Computed values

At the PET-OMat-S (machine-learned potential) level, CoNiCu6Al4 (C2/m) shows a S-wave velocity of the polycrystalline material of 2.711 km s⁻¹ and an elastic Debye temperature θ_D of 387.0 K.

According to SG4, CsRbMgFeH₆ (P3m1) has a S-wave velocity of the polycrystalline material of 2.007 km s⁻¹ and an elastic Debye temperature θ_D of 266.4 K.

According to EAM (force field), Co3CuNi (Cm) has a S-wave velocity of the polycrystalline material of 2.755 km s⁻¹ and an elastic Debye temperature θ_D of 410.6 K.

At the PET-OMat-S (machine-learned potential) level, Mg₃CdIr₄Rh₄Al₄ (P-43m) shows a S-wave velocity of the polycrystalline material of 2.902 km s⁻¹ and an elastic Debye temperature θ_D of 394.9 K.